overlayer of Al₂O₃ on (001)-oriented In₀.₅Ga₀.₅As terminated by cations, Al atom (bonded to 5 O at 1.83 to 1.95 Å and 1 F at 2.10 Å; bonded to the added F; 2.3 Å into the amorphous Al2O3 from the interface) at a Ga dangling bond (backed by two As and one O) with added F (charge 0; at the interface) in a stack; r²SCAN ΔSCF on HSE06 geometries (remark: atoms' shifts narrowly missed their lab check; one small model of the interface; the alloy is an ordered stand-in; the frozen core made Al's shifts 12% off in test molecules); core-level shift (CLS) of Al 2p from its mean binding energy inside the pristine (defect-free) amorphous Al₂O₃: -0.30 eV
surface reaction Ir(acac)(CO)₂* → Ir(CH₃C(O)CC(CH₃)O)(CO)₂* + H* on the Ir(211) surface carrying 7.7 preadsorbed NH per square nanometre, 1.82 nm² cell, acac: acetylacetonate; rev-vdW-DF2 (remark: the barrier may be far too high, as the path may not begin at the reactant's lowest pose); length of the breaking C-H bond in the transition state: 1.42 Å; TS imaginary mode frequency with a frozen slab (absolute value): 605 cm-1; net atomic Bader charges summed over the adsorbate in the transition state: -0.59 e; ΔZPE‡ (forward): -0.15 eV
clean m-ZrO₂(-111), C atom (bonded to 2 O and C, and to O of the surface) of intact adsorbed CF3COOH, surface concentration Γ = 0.75 nm⁻²; HSE06 ΔSCF on r²SCAN+rVV10 geometries (remark: not checked against measurements; at best metastable, as a reacted form is lower; a bond of the surface opens); ΔEB(C 1s) relative to C coordinated by 2 O and one C in CF₃COOH gas: -1.80 eV
non-crystalline In–Ga–Zn oxide with [In]:[Ga]:[Zn] = 3:2:1, O atom (bonded to 1 In and 2 Ga; 3.90 Å from the defect) at an O vacancy (charge +2; the missing O was bonded to 2 In, 1 Ga and 1 Zn; nearest metals In at 2.3 Å, In at 2.3 Å, Ga at 2.3 Å, Zn at 2.4 Å and Ga at 3.6 Å); r2SCAN (remark: such values missed their lab check; a learned potential made the glass; includes a lasting rearrangement of the glass); ¹⁷O quadrupole coupling constant (C_Q): 4.56 MHz; quadrupolar asymmetry parameter ηQ: 0.85
In-doped GaP (F-43m, 7.7×10²⁰ cm⁻³, 3.12% of Ga sites substituted), periodic neutral impurities, r2SCAN lattice of the undoped host, spin-orbit coupling neglected; r2SCAN (remark: not checked against measurements); impurity scattering potential for electrons (rms matrix element times cell volume) at q = 1.15 Å⁻¹ and 0.03 eV from the conduction band edge: 8 eV Å³
a-In-Ga-O (cation ratio In:Ga = 2:1), O atom (bonded to 3 In and 1 Ga; 3.47 Å from the defect) at an O vacancy (charge +2; the missing O was bonded to 2 In and 1 Ga; nearest metals Ga at 2.0 Å, In at 2.3 Å, In at 2.6 Å, Ga at 2.9 Å and Ga at 3.7 Å); HSE06 on r²SCAN geometries (remark: such values missed their lab check; a learned potential made the glass); ¹⁷O quadrupole coupling constant (C_Q): -2.44 MHz
(101) surface of α-cristobalite SiO₂ with 4.9 Q³ silanols/nm², band of the umbrella of CH3 bonded to N (mixed with the antisymmetric deformation of CH3 bonded to N; 7 modes per cell) at the reacting site after the step Mg-O-H* + Hf(NMe2)4 → Mg-O-Hf(NMe2)3* + HNMe2 (earlier: MgCp2 binds at O-H and loses Cp as CpH, then H2O replaces the grafted group's Cp with OH, releasing CpH), simulation cell of 1.6 nm²; rev-vdW-DF2 (remark: not checked against measurements; the product may have lower forms); absolute IR intensity A per cell (E-field perpendicular to the surface): 3.0 km/mol
a-In-Ga-O (cation ratio In:Ga = 1:1), In atom (bonded to 5 O; 3.94 Å from the defect) at interstitial H (charge -1; as H on metal; nearest metals Ga at 1.6 Å, In at 2.0 Å, Ga at 2.7 Å, In at 2.7 Å and Ga at 3.3 Å); HSE06 on r²SCAN geometries (remark: such values missed their lab check, which had only other elements; a learned potential made the glass; usually not the lowest form at this charge); QCC C_Q for In-115: -255 MHz
Al₇BN₈ (Cm), Fe_B, ordered phase of the alloy, optimal growth conditions for incorporation, chemical potentials of 0 eV (Fe) and -1.72 eV (B) relative to their elemental references; r²SCAN with HSE06 band edges (remark: the host itself is unstable; the chemical potentials are unsure; not checked against measurements); charge-state +2 formation energy (EF at the VB maximum): -2.02 eV; charge-state +1 formation energy (EF at the VB maximum): -1.87 eV; charge-state 0 formation energy (EF at the VB maximum): -1.14 eV; charge-state -1 formation energy (EF at the VB maximum): 2.10 eV; charge-state -2 formation energy (EF at the VB maximum): 7.11 eV; charge-state -3 formation energy (EF at the VB maximum): 12.20 eV
amorphous In-Zn oxide (In:Zn = 2:1), O atom (bonded to 4 In; 3.15 Å from the defect) at interstitial H (charge +1; as a hydroxyl; nearest metals In at 2.7 Å, In at 2.8 Å, Zn at 2.8 Å, In at 2.9 Å and In at 3.1 Å); r2SCAN (remark: such values missed their lab check; a learned potential made the glass); ¹⁷O quadrupole coupling constant (C_Q): 2.78 MHz; quadrupolar asymmetry parameter ηQ: 0.36
atomic Cl adsorbed on Al-terminated θ-CuAl2(001) precovered with 6.2 C2H5 per nm², 1.46 nm² cell; RPBE//rev-vdW-DF2 (remark: the same calculation in rev-vdW-DF2 missed its lab check on clean surfaces; the surface itself rearranges; the layer has a lower arrangement that the search missed); adsorption energy, with more negative values meaning stronger binding: -2.44 eV; change in adsorption energy relative to the clean surface (positive = weaker binding): 1.14 eV
reaction TiCp2* + H* → Ti(Cp)* + CpH* on Si-terminated C49-TiSi2(021) (axes a < c < b); rev-vdW-DF2 (remark: this method missed its lab check; the surface itself rearranges; the saddle is only one stage's, and another may be higher; DFT didn't follow the whole path); transition-state energy relative to the separately adsorbed reactants: 1.02 eV
wurtzite ZnO, Tc on Zn's site, charge +2, spin 1/2, about Cs symmetry, nucleus: O with 3 Zn at 2.02 Å and 1 Tc at 2.09 Å, 2.09 Å from the atom with the most spin; DD-PBE0 on HSE06 geometries (remark: the ground state is unsure; rough, as it's sensitive to the k-mesh); a_iso(¹⁷O): -0.39 MHz; axial component of the ¹⁷O hyperfine tensor, (A∥ − A_iso)/2: -5.70 MHz
rock salt Al0.67Sc0.33N with P on 2.08% of the anion sites, stress-free, one quasi-random Al32Sc16PN47 cell; r²SCAN+rVV10 (remark: this method missed its lab check); energy relative to the wurtzite-type (B4) structure: 150.5 meV per formula unit
Mo(C₆H₆)₂* → Mo(C₆H₆)* + C₆H₆* on hex. MoSi₂(10-11) (Si-term.); harmonic transition-state theory on RPBE//rev-vdW-DF2 (remark: DFT didn't follow the whole path); log10 of the forward rate constant in s⁻¹ at 200 °C: -2.6; log10 of the forward rate constant in s⁻¹ at 300 °C: 0.1; log10 of the forward rate constant in s⁻¹ at 400 °C: 2.0; lg(k_rev/s⁻¹) at 300 °C, site-normalised, unit coverages: -17.2; log10 γ at 300 °C, γ = reaction probability per gas-surface collision: -15.2
the second transition state in the aqueous cleavage of the Ge-O bond of Ge(OGeH3)2(OH)-OGeH3 (a cluster model of GeO2) by H2O2 (keeping its O-O bond), 3 further explicit waters, etchant at 1 mol/L, associative path; at this point: H transfer; ωB97M-V/SMD//B3LYP-D4; Ge–O(leaving group) Wiberg bond index: 0.59; charge of the central Ge in Knizia's intrinsic atomic orbital scheme: 1.69 e; intrinsic atomic orbital (IAO) charge of the departing oxygen: -0.83 e
α-Al₂O₃, Hᵢ-Zn_Al, charge +2, spin 1, about C1 symmetry, nucleus: O with 4 Al at 1.87 to 2.02 Å, 2.49 Å from the atom with the most spin; r²SCAN on HSE06 geometries (remark: in a test radical the isotropic part was over 25% off the all-electron value); a_iso(¹⁷O): -11.9 MHz; axial component of the ¹⁷O hyperfine tensor, (A∥ − A_iso)/2: -12.5 MHz
Lu-substituted Pbca HfO₂ (antipolar orthorhombic), Lu/(all cations) = 6.25%, compensating O vacancy site fraction = 1.56%, polar-phase (001) in-plane lattice, ε∥ = 0%, this phase in its lowest-energy epitaxial orientation, single quasirandom Hf₃₀Lu₂O₆₃ supercell; LDA (remark: not checked against measurements); ΔE relative to the polar Pca2_1 film: -12.9 meV per formula unit
the gas-phase reaction MoOCl4 + SiH3OSiOSiH3 → MoO(SiCl(OSiH3)2)Cl3, second reactant: a molecular model of a twofold Si, which is a silylene; surface modeled: silica; ωB97M-V//ωB97X-D3(BJ) (remark: not checked against measurements); enthalpy change from reactants to products at 298 K: -225.4 kJ/mol; ΔG of reaction at 100 °C and 1 bar: -157.0 kJ/mol; ΔG of reaction at 200 °C and 1 bar: -137.9 kJ/mol; ΔG of reaction at 300 °C and 1 bar: -118.9 kJ/mol; ΔG of reaction at 400 °C and 1 bar: -100.0 kJ/mol
pristine Al(111), Ru atom (in C5H5Ru; bonded to 5 C, and to 4 Al of the surface) of the adsorbed product of the step RuCp2 → Ru(C5H5)* + C5H5*, surface concentration Γ = 0.91 nm⁻²; RPBE ΔSCF on r²SCAN+rVV10 geometries (remark: its lab check passed, but had no case like this; its calibration, in a metal, may not carry over; the product may have lower forms; less sure for a transition metal in a compound); Ru 3d5/2 core-level binding energy relative to EF (calibrated against one experimental peak): 279.39 eV
precursor complex in the gas-phase ligand metathesis of NbI₅ with Al(CH₃)₂Cl giving NbClI₄ and Al(CH₃)₂I, multiplicity: singlet; ωB97M-V//ωB97X-D3(BJ) (remark: not checked against measurements); enthalpy at 298 K with respect to the infinitely separated reactants: -37.7 kJ/mol
Mg-Zr co-doped wurtzite GaN with 8.33% Mg and 8.33% Zr on the cation sites, Ga₄₀Mg₄Zr₄N₄₈ SQS (one configuration), (0001) film strained biaxially by +2%, homogeneous +P to -P or reverse switching through the layered hexagonal structure; HSE06 on r²SCAN+rVV10 geometries; calculated band gap (at the transition state): 2.7 eV
ZnSe (F-43m) with Li on 3.12% of the Zn sites (6.9×10²⁰ cm⁻³), periodic array of neutral dopants, at the undoped r2SCAN lattice, no spin-orbit coupling; TASK on r²SCAN geometries (remark: not checked against measurements); root-mean-square matrix element for hole scattering by dopants, multiplied by the cell volume, at wavevector transfer 0.55 Å⁻¹ and 0.19 eV from the band edge: 4 eV Å³
β-Si3N4 (P63/m), Pd on Si's site, charge -2, spin 1, about Cs symmetry, nucleus: N with 2 Si at 1.66 Å and 1 Pd at 2.05 Å, 2.05 Å from the atom with the most spin; DD-PBE0 on HSE06 geometries; isotropic ¹⁴N hfcc: 22.1 MHz; ¹⁴N anisotropic hyperfine constant b (A∥ = a + 2b): 3.07 MHz; quadrupolar coupling constant CQ for nitrogen-14: -2.01 MHz; Voronoi spin population of the atom: 0.164 electrons
MoN (Pnma), Cdᵢ; PBEsol on r²SCAN geometries (remark: not checked against measurements; the perfect host can distort, which makes this less sure; it pushes an atom of Mo off its site); dissolution energy of Cd, referenced to bulk Cd: 11.26 eV
Ru(0001), with a quarter layer of O in hcp hollows (2×2), band of the rock of CH3 bonded to N (mixed with the antisymmetric deformation of CH3 bonded to N; the higher in wavenumber of 2 such; 4 modes per cell) at the reacting site after the step Ti(NMe2)4 → Ti(NMe2)3* + NMe2*, 1.0 nm² cell; r²SCAN+rVV10 (remark: such values missed their lab check in r2SCAN+rVV10; the product may have lower forms); intensity-weighted average harmonic wavenumber: 1256 cm-1; harmonic wavenumber with deuterium substituted for hydrogen: 1145 cm-1
Janus monolayer NbOFCl of NbOI₂ type with F on top and Cl on the bottom, polarization flipped uniformly across the cell, lattice held fixed, s = path length covering all atoms; r²SCAN+rVV10 (remark: not checked against measurements); energy relative to the start at s = 0.05 Å: 1.7 meV per 8-atom cell; energy relative to the start at s = 0.11 Å: 6.0 meV per 8-atom cell; energy relative to the start at s = 0.15 Å: 4.0 meV per 8-atom cell; energy relative to the start at s = 0.18 Å: 1.5 meV per 8-atom cell; energy relative to the start at s = 0.21 Å: 0.9 meV per 8-atom cell
bixbyite In₂O₃, N_O-Mg_In, charge +2, spin 1, on the In site with 6 O at a mean 2.19 Å, about C1 symmetry, nucleus: In with 5 O at 2.10 to 2.17 Å, 3.47 Å from the atom with the most spin; r²SCAN on HSE06 geometries (remark: the isotropic part lacks core polarization); ¹¹⁵In isotropic hyperfine constant: 7.55 MHz; anisotropic ¹¹⁵In hyperfine interaction constant b (A∥ = a + 2b): 2.07 MHz
zincblende GaP (F-43m), Pdᵢ; r²SCAN with HSE06 band edges (remark: a lower state may be missing; a further charge may be stable); only stable charge state q: 0.00 e
zinc-blende InP (F-43m), O on P's site next to Si on In's site, charge +1, spin 1/2, about Cs symmetry, nucleus: P with 4 In at 2.54 to 2.57 Å, 2.54 Å from the atom with the most spin, mean of 2 alike; PBEsol on HSE06 geometries (remark: this charge is never the stable one); Voronoi spin population of the atom: 0.048 electrons
the second transition state in the aqueous cleavage of the Si-N bond of Si(OPO(OH)2)(OH)2-NHSiH3 (a cluster model of nitride in phosphoric acid) by OH⁻ with N(CH3)4⁺, 3 further explicit waters, etchant at 1 mol/L, its parts already together, associative path; at this point: Si-N breaks; B3LYP-D4/C-PCM; distance between the central Si and the leaving N: 2.477 Å; magnitude of the imaginary vibrational frequency: 128 cm-1
clean rutile SnO₂(110) slab, ordered monolayer of the phosphonic acid C11H25O4P (R-PO(OH)2 → RPO3H* + H*, R = 11-hydroxyundecyl, H* on a surface anion); BEEF-vdW on rev-vdW-DF2 geometries (remark: not checked against measurements; sensitive to the slab's thickness; a small difference, which magnifies errors; at one density or more, a proton has passed between the heads, so the equation gives their average form; at one density or more, protons moved, so the layer isn't quite the equation's product); reaction energy per additional molecule as coverage goes from 2.33 to 3.11 nm⁻² (negative if favourable): -2.3 eV